First-principles data

amorphous indium gallium zinc oxide (In:Ga:Zn = 3:1:1 in atomic ratio) with interstitial oxygen, at a site where it rests at charge 0 as a peroxide ion, with O bonded to Ga at 1.95 Å, Zn at 2.14 Å, In at 2.30 Å, and O bonded to Zn at 2.09 Å, In at 2.26 Å, In at 2.43 Å, Fermi level at the conduction band minimum, against ½O2 by r2SCAN (remark: a learned potential made the glass; not checked against measurements, and a related check on crystals missed; a single hole may be bound too weakly; one site in one model; includes a lasting rearrangement of the glass) -> defect formation energy, q = -1 0.48 eV
amorphous InGaZnO4 of low density (5.24 g/cm³), O atom (bonded to 1 In, 1 Ga and 1 Zn; to 2 In, 1 Ga and 1 Zn without the defect; 3.72 Å from the defect) at an O vacancy holding one H (charge +1; as H on metal; the missing O was bonded to 2 In and 1 Ga; nearest metals Ga at 1.8 Å, In at 2.3 Å, In at 2.4 Å, Ga at 3.3 Å and In at 3.4 Å) by r2SCAN (remark: not checked against measurements; a learned potential made the glass; without the cell's charged background, about 0.2 eV higher per unit of positive charge; with the core hole its sign may differ) -> O 1s XPS binding energy shift (initial-state approximation) referenced to the mean of all O sites in the defect-free film 0.48 eV, initial-state O 1s core-level binding energy shift relative to the same atom in the defect-free structure -0.04 eV
TiAlN2 (space group I41/amd), Li on Al's site, an ordered alloy by r2SCAN -> Bader charge on Li 0.88 e, Li magnetic moment 0.0 μ_B, Ω_rel -0.3 Å3, d_min(Li-N) 2.08 angstrom
C49 TiSi2 (space group Cmcm), averaged over orientations, single crystal with fully diffuse surfaces by PBEsol + a Boltzmann size-effect model (remark: not checked against measurements; its bulk resistivity comes from a calculation that missed its lab check) -> thin-film resistivity at 295 K and 5 nm thickness 43.9 micro-ohm cm, thin-film resistivity at 295 K and 10 nm thickness 32.1 micro-ohm cm, thin-film resistivity at 295 K and 20 nm thickness 25.6 micro-ohm cm, thin-film resistivity at 295 K and 50 nm thickness 21.6 micro-ohm cm
gas-phase addition of SiH₂Cl₂ to WOF₄ to form W(SiH₂ClO)ClF₄ by ωB97X-D3(BJ) -> Hirshfeld charge of W in the first reactant 1.01 e, length of the reacting Si–Cl bond in the second reactant 2.04 angstrom, Mayer bond order (MBO) of the reactive Si–Cl bond in the second reactant 1.18, Hirshfeld charge on Si in the second reactant 0.35 e
the gas-phase reaction GaF3(SMe2) → GaF3 + Me2S by PBE0-D3(BJ) -> initial-state Ga-S bond length for the ligand that is lost 2.390 angstrom, total WMBO to the leaving ligand 0.54, relaxed stretching force constant of the bond being broken 99 N/m, QTAIM charge of the leaving ligand in the reactant 0.23 e, electronic dissociation energy to frozen fragments 170 kJ/mol
reaction H2* → 2 H* on Al-terminated γ-TiAl(110) by optB88-vdW//rev-vdW-DF2 (remark: not checked against measurements) -> reaction energy for separately adsorbed reactants and products -1.04 eV
gas-phase reaction SiH3OH → SiH2O + H2 by ωB97M-V//PBE0-D3(BJ) (remark: this method missed its lab check on main-group barriers) -> ΔH‡ at 298 K for one step 273.0 kJ/mol
4H-SiC(0001) with single-bilayer steps and hydrogen passivation everywhere but the reaction site, reaction F* + H* → HF(g) (recombinative desorption) at two neighbouring atoms of a step's edge (C-F and C-H), 2.62 nm² cell by r2SCAN+rVV10 (remark: other bonds change too; the surface rearranged as it relaxed) -> zero-point energy correction to the activation energy -0.20 eV, difference in zero-point energy between the separated products and the reactant state (products minus reactant) -0.13 eV
reaction Ta(N(CH3)2)(NH3)* → Ta(N(CH3)2)* + NH3* on N-terminated ε-TaN(10-11) by optB88-vdW//rev-vdW-DF2 (remark: the same calculation in rev-vdW-DF2 missed its lab check) -> forward activation barrier from the adsorbed reactant 0.76 eV
wurtzite GaN, nickel substituting for gallium, neutral, 3 unpaired electrons by PBEsol -> Ni–N interatomic distance (4 closest N neighbours) 1.94 angstrom, force constant k of the Ni–N stretch (4 nearest N atoms) 5.9 eV/Å²
SiF adsorbed on the Si/Ti termination of Ti₅Si₃(0001) by optB88-vdW//rev-vdW-DF2 (remark: the same calculation in rev-vdW-DF2 missed its lab check; the program warned about an electronic state) -> E_f [HF(g)/SiH₄(g)/H₂(g) reference] -1.79 eV